Simulation summary

According to DD-r²SCANH with spin-orbit coupling, BeGeN2 [Pna21] has an energy by which the lowest direct gap exceeds the band gap with the DD-r2SCANH functional of 0.00 eV.
According to DD-r²SCANH with spin-orbit coupling, Li5O13Tc3 [P2_1, monoclinic] has an energy by which the lowest direct gap exceeds the band gap with the DD-r2SCANH functional of 0.02 eV.
At the DD-r²SCANH with spin-orbit coupling level, Cd2O3Rb2 [P2_1/c, monoclinic] shows an energy by which the lowest direct gap exceeds the band gap with the DD-r2SCANH functional of 0.00 eV.
At the DD-r²SCANH with spin-orbit coupling level, Br2Yb [Pnma, orthorhombic] shows an energy by which the lowest direct gap exceeds the band gap with the DD-r2SCANH functional of 0.00 eV.
At the DD-r²SCANH with spin-orbit coupling level, BeCu2S4Ti [P-42m, tetragonal] shows an energy by which the lowest direct gap exceeds the band gap with the DD-r2SCANH functional of 0.53 eV.
At the DD-r²SCANH with spin-orbit coupling level, sulvanite-type Cu3NbTe4 shows an energy by which the lowest direct gap exceeds the band gap with the DD-r2SCANH functional of 0.55 eV.